Simulation summary

Formula & Case & Method & Remark & Result \\
\hline
amorphous Si$_{3}$N$_{4}$, surface groups: 4.3 NH$_{2}$/nm² + 4.3 NH/nm² & reaction N-H* + AlEt3 → N-AlEt2* + C2H6 (AlEt3 = triethylaluminium), 10 Pa gas pressure, 1.16 nm² cell & transition-state theory on r2SCAN+rVV10 & this method missed its lab check on sticking probabilities; its edge-sharing tetrahedra may be unusually reactive; one patch of a glass that a learned potential made; the slab has a lower form & k$_{B}$ T² d ln k/dT for the reaction from the adsorbed state at 250 °C 0.86 eV; log₁₀ of the Arrhenius prefactor for the surface reaction starting from the adsorbed state, in s⁻¹, at 250 °C 12.3; log10 of the rate constant from the adsorbed state in s⁻¹ at 250 °C 4.0; log10 of the reverse rate constant in s⁻¹ at 250 °C 1.9; log10 of the reaction probability at 250 °C -0.1 \\
a-Al$_{2}$O$_{3}$ with an OH site density of 7.2 sites/nm² & reaction [C6H13S]* + MoO2Cl2 → Cl* + [C6H13S]MoO2Cl at a full inhibitor layer of hexanethiol (bound by HexSH + OH* → C6H13S* + H2O; 4.5 per nm²), less one molecule per cell,, 10 Pa gas pressure, 1.11 nm² cell & transition-state theory on HSE06-D3(BJ)//r2SCAN+rVV10 & not checked against measurements; from a constrained structure, not a true saddle; one patch of a glass that a learned potential made; the products lie above the transition state; the slab has a lower form; the top may be a constrained point on the way into the layer; with estimated vibrations & k$_{B}$ T² d ln k/dT for the reaction from the adsorbed state at 400 °C 0.74 eV; log10 of the rate constant from the adsorbed state in s⁻¹ at 400 °C 6.8; log10 of the reaction probability at 400 °C -5.8 \\
clean ruthenium (0001) surface & reaction C4H9S* + NH3 → BuSH + NH2* at a full inhibitor layer of butanethiol (bound by BuSH → C4H9S* + ½ H2; 5.7 per nm²), 10 Pa gas pressure, 1.57 nm² cell & transition-state theory on rev-vdW-DF2//r2SCAN+rVV10 & r2SCAN+rVV10 missed its lab check on layers' densities and losses; a higher saddle may lie on the way; includes a rearrangement of the surface & k$_{B}$ T² d ln k/dT for the reaction from the adsorbed state at 250 °C 1.14 eV; log10 of the rate constant from the adsorbed state in s⁻¹ at 250 °C 2.0 \\
a-SiO$_{2}$ with an OH site density of 4.1 sites/nm² & reaction O-H* + Mo(NtBu)2(NMe2)2 → O-Mo(NtBu)2(NMe2)* + HNMe2 (Mo(NtBu)2(NMe2)2 = bis(tert-butylimido)bis(dimethylamido)molybdenum) at a full inhibitor layer of acetic acid (bound by AcOH + OH* → C2H3O2* + H2O; 3.4 per nm²), 10 Pa gas pressure, 1.45 nm² cell & transition-state theory on HSE06-D3(BJ)//r2SCAN+rVV10 & not checked against measurements; an unconfirmed saddle; one patch of a glass that a learned potential made; the slab has a lower form; with estimated vibrations & k$_{B}$ T² d ln k/dT for the reaction from the adsorbed state at 250 °C 0.72 eV; log10 of the rate constant from the adsorbed state in s⁻¹ at 250 °C 4.5; log10 of the reaction probability at 250 °C -10.6 \\
a-HfO$_{2}$ with an OH site density of 6.7 sites/nm² & reaction O-H* + MoCl5 → O-MoCl4* + HCl at a full inhibitor layer of (dimethylamino)trimethylsilane (bound by SiMe3(NMe2) + H* → SiC3H9* + C2H7N; 2.5 per nm²), 10 Pa gas pressure, 1.19 nm² cell & transition-state theory on rev-vdW-DF2//r2SCAN+rVV10 & not checked against measurements; from a constrained structure, not a true saddle; one patch of a glass that a learned potential made; with estimated vibrations & k$_{B}$ T² d ln k/dT for the reaction from the adsorbed state at 400 °C 0.64 eV; log10 of the rate constant from the adsorbed state in s⁻¹ at 400 °C 5.9; log10 of the reaction probability at 400 °C -7.1 \\
amorphous TiO2 with 4.1 OH per nm² & reaction O-H* + HfCp2Me2 → O-Hf(C5H5)2Me* + CH4 (HfCp2Me2 = bis(cyclopentadienyl)dimethylhafnium), 1.46 nm² cell, gas at 10 Pa & transition-state theory on HSE06-D3(BJ)//r2SCAN+rVV10 & r2SCAN+rVV10 missed its lab check on sticking probabilities; one patch of a glass that a learned potential made & k$_{B}$ T² d ln k/dT for the reaction from the adsorbed state at 250 °C 0.33 eV; log10 of the rate constant from the adsorbed state in s⁻¹ at 250 °C 8.6; log10 of the reverse rate constant in s⁻¹ at 250 °C -12.1; log10 of the reaction probability at 250 °C 0.0 \\
Cu native-oxide surrogate, Cu$_{2}$O(100) with 5.6 bridging OH per square nanometer & reaction C2H3O2* + H2O → AcOH + OH* at a full inhibitor layer of acetic acid (bound by AcOH + OH* → C2H3O2* + H2O; 5.6 per nm²), 10 Pa gas pressure, 1.43 nm² cell & transition-state theory on optB88-vdW//r2SCAN+rVV10 & r2SCAN+rVV10 missed its lab check on layers' densities and losses; the reference surface relaxed to a lower form; the top comes before the co-reactant splits & k$_{B}$ T² d ln k/dT for the reaction from the adsorbed state at 250 °C 0.82 eV; log10 of the rate constant from the adsorbed state in s⁻¹ at 250 °C 4.5; log10 of the reverse rate constant in s⁻¹ at 250 °C 2.9; log10 of the reaction probability at 250 °C -9.5 \\
clean tungsten (110) surface & reaction Hf(NMe2)4 → Hf(NMe2)3* + NMe2* (Hf(NMe2)4 = tetrakis(dimethylamido)hafnium) at a full inhibitor layer of butyl(dimethylamino)dimethylsilane (bound by SiMe2(nBu)(NMe2) → SiC8H20N* + ½ H2; 2.0 per nm²), less one molecule per cell,, 10 Pa gas pressure, 1.48 nm² cell & transition-state theory on optB88-vdW//r2SCAN+rVV10 & not checked against measurements; from a constrained structure, not a true saddle; the top may be a constrained point on the way into the layer; with estimated vibrations & k$_{B}$ T² d ln k/dT for the reaction from the adsorbed state at 250 °C 0.43 eV; log10 of the rate constant from the adsorbed state in s⁻¹ at 250 °C 4.7; log10 of the reverse rate constant in s⁻¹ at 250 °C 2.9; log10 of forward reaction events per site per second at 250 °C, disregarding the reverse reaction -1.4 \\
clean (100) surface of TiN & reaction RuO4 → RuO3* + O* at a full inhibitor layer of benzotriazole (bound by benzotriazole → C6H4N3* + ½ H2; 5.0 per nm²), less one molecule per cell,, 10 Pa gas pressure, 1.78 nm² cell & transition-state theory on rev-vdW-DF2//r2SCAN+rVV10 & not checked against measurements; from a constrained structure, not a true saddle; the adsorbed precursor is ionized, so this holds only at about one per cell; the rate leaves out the wait in a deeper state, so may be far too fast; the top may be a constrained point on the way into the layer; with estimated vibrations & k$_{B}$ T² d ln k/dT for the reaction from the adsorbed state at 250 °C 1.06 eV; log10 of the rate constant from the adsorbed state in s⁻¹ at 250 °C 1.8 \\
amorphous Ta2O5 with 4.7 OH per nm² & reaction O-H* + Ru(tmm)(CO)3 → O-Ru(CO)3(tmm·H)* (Ru(tmm)(CO)3 = tricarbonyl(trimethylenemethane)ruthenium) at a full inhibitor layer of trimethoxy(propyl)silane (bound by Si(nPr)(OMe)3 + H* → SiC5H13O2* + CH4O; 1.6 per nm²), less one molecule per cell,, 1.27 nm² cell, gas at 10 Pa & transition-state theory on ωB97M-V//r2SCAN+rVV10 & not checked against measurements; one patch of a glass that a learned potential made; the slab has a lower form; with estimated vibrations & k$_{B}$ T² d ln k/dT for the reaction from the adsorbed state at 250 °C 1.37 eV; log10 of the rate constant from the adsorbed state in s⁻¹ at 250 °C -0.3; log10 of the reverse rate constant in s⁻¹ at 250 °C -2.0; log10 of forward reaction events per site per second at 250 °C, disregarding the reverse reaction -7.4 \\
AlN(0001) with a mixed 3:1 NH$_{2}$:NH$_{3}$ termination, one group on every top Al atom & reaction N-H* + HfCp(OMe)3 → N-Hf(C5H5)(OMe)2* + MeOH (HfCp(OMe)3 = (cyclopentadienyl)trimethoxohafnium), 10 Pa gas pressure, 1.00 nm² cell & transition-state theory on r2SCAN+rVV10 & this method missed its lab check on sticking probabilities; a lower path may exist; the polar slab has an unscreened field & k$_{B}$ T² d ln k/dT for the reaction from the adsorbed state at 250 °C 1.19 eV; log₁₀ of the Arrhenius prefactor for the surface reaction starting from the adsorbed state, in s⁻¹, at 250 °C 11.2; log10 of the rate constant from the adsorbed state in s⁻¹ at 250 °C -0.3; log10 of the reverse rate constant in s⁻¹ at 250 °C 6.4; log10 of the reaction probability at 250 °C -14.1 \\
clean molybdenum (110) surface & reaction MoCl5 → MoCl4* + Cl* at a full inhibitor layer of CF3COOH (bound by CF3COOH → C2OF3* + O* + ½ H2; 3.9 per nm²), less one molecule per cell,, 10 Pa gas pressure, 1.54 nm² cell & transition-state theory on r2SCAN+rVV10 & not checked against measurements; from a constrained structure, not a true saddle; the inhibitors move aside, over an unknown barrier; with estimated vibrations & k$_{B}$ T² d ln k/dT for the reaction from the adsorbed state at 400 °C 0.44 eV; log₁₀ of the Arrhenius prefactor for the surface reaction starting from the adsorbed state, in s⁻¹, at 400 °C 13.2; log10 of the rate constant from the adsorbed state in s⁻¹ at 400 °C 9.9; log10 of the reverse rate constant in s⁻¹ at 400 °C 11.7; log10 of forward reaction events per site per second at 400 °C, disregarding the reverse reaction 4.1 \\